Calculated properties

According to HSE06, the point defect H_i in La2O7Si2 in C2/m has a transition level above valence band (+1/-1) of 4.11 eV and a transition level below conduction band (+1/-1) of 2.11 eV.
At the HSE06 level, the point defect Va_O in γ-GeMg2O4 (remark: further charges may be stable) shows a transition level above valence band (+2/+1) of 2.23 eV, a transition level below conduction band (+2/+1) of 2.99 eV, a transition level above valence band (+1/0) of 2.51 eV and a transition level below conduction band (+1/0) of 2.71 eV.
According to r2SCAN+rVV10, the (010) surface of Sr3P4 in Fdd2 (ending in SrP over SrP2, from the bulk band edges) has an electron affinity of 2.44 eV.
According to PBE0, As on Ge's site next to N on O's site in rutile GeO2 in P42/mnm (remark: As_Ge–N_O(+6) may not be converged; As_Ge–N_O(+4) has rearranged away from the named sites; As_Ge–N_O(+4) may not be converged; the host may rearrange around As_Ge–N_O(+6)) has a transition level above valence band (+6/+4) of 0.47 eV.
According to HSE06, the point defect La_Hg in CsHgLiS2 in Cmme has a transition level above valence band (+1/-1) of 2.30 eV and a transition level below conduction band (+1/-1) of 1.19 eV.
According to HSE06, a (100)-oriented C8H16FeN4Na2O4S2 surface in P2_1/c (outermost layer half a plane of Na, subsurface 2 H, from the bulk band edges) has an ionization energy of 6.26 eV.
At the HSE06 level, As on Te's site next to Cl on Te's site in zinc-blende CdTe in F-43m (remark: the host may rearrange around As_Te–Cl_Te(+2); the host may rearrange around As_Te(+1)) shows a binding energy (positive if they attract) (Fermi level at the valence band's top) of 0.14 eV.
At the HSE06 level, the point defect Sr_C in 4H-CSi (site 2a at 0 0 0.19) (remark: further charges may be stable) shows a transition level above valence band (+4/+3) of 0.57 eV, a transition level below conduction band (+4/+3) of 2.57 eV, a transition level above valence band (+3/+2) of 1.55 eV, a transition level below conduction band (+3/+2) of 1.60 eV, a transition level above valence band (+2/+1) of 1.97 eV and a transition level below conduction band (+2/+1) of 1.17 eV.
At the r2SCAN with HSE06 band edges level, the point defect Ni_Ti in O3PbTi in C2/c (site 4e at 0 0.7 0.25, in the growth that favours it most) (remark: further charges may be stable) shows a formation energy with Fermi level at valence band top (charge -2) of 4.42 eV, a formation energy with Fermi level at valence band top (charge -3) of 8.11 eV and a formation energy with Fermi level at valence band top (charge -4) of 11.39 eV.
At the HSE06 level, the point defect N_Te in AgCsHfTe3 in P2_1/m (site 2e at 0.53 0.25 0.87) shows a transition level above valence band (0/-1) of 0.03 eV and a transition level below conduction band (0/-1) of 0.74 eV.
According to r2SCAN with HSE06 band edges, the point defect Ti_Al in Al2O7Si2 in C2/c has a unpaired electrons (charge +1) of 0.00, a unpaired electrons (charge 0) of 1 and a unpaired electrons (charge -2) of 1.
At the r2SCAN level, a dilute As impurity in A15 GeMo3 (remark: it replaces Ge) shows a heat of solution at saturation of 0.57 eV and a change of volume of -0.1 Å³ per solute atom.
At the CCSD(T) embedded in RPA+ level, interstitial Br (Br_i) diffusion in Si (1+ charge state) (remark: The program warned of excitonic_instability at the lowest form or on the highest hop, so an electronic state may not be the lowest; At the highest saddle the closed shell isn't the lowest electronic state; If the spin changes on the way, to 2 unpaired electrons, the barrier in r2SCAN in the smaller cell could be as low as 1.60 eV; HSE06's gap at that k-point is only 0.20 eV in one structure, and the RPA is unsure at small gaps; The program warned of excitonic_instability; not checked against measurements) shows a migration barrier (in all three dimensions) of 2.02 eV.
At the r2SCAN with HSE06 band edges level, the point defect S_F in Ba3CF7O3Sc in Cmcm (site 16h at 0.12 0.24 0.5) (remark: further charges may be stable) shows a unpaired electrons (charge +3) of 0.00, a unpaired electrons (charge +2) of 1, a unpaired electrons (charge +1) of 0.00, a unpaired electrons (charge 0) of 1 and a unpaired electrons (charge -1) of 0.00.
At the r2SCAN+rVV10 level, PtS4Sb in C2/m shows a layer spacing in the crystal of 5.67 Å and a shortest contact between layers of 3.54 Å.
At the r2SCAN with HSE06 band edges level, the point defect Al_Si in MgO3Si in Pbca (site 8c at 0.2 0.03 0.84) shows an emission width at 300 K (electron capture at charge 0) of 0.75 eV.